DFT results

crystal; case; theory; remark; segregation energy from the film's middle (negative if favorable) [eV per N]
M-phase (P21/c) Hf0.5Zr0.5O2 (-111) film with 6 layers of metal ions and vacuum on both sides; Hf and Zr in alternate planes, bare, doped with 1 N for O and 1 F for O per 44 Å² cell, dopants in the second cation layer; one-shot HSE06 on r2SCAN+rVV10 orbitals and geometries; the same calculation in r2SCAN+rVV10 missed its lab check; -0.137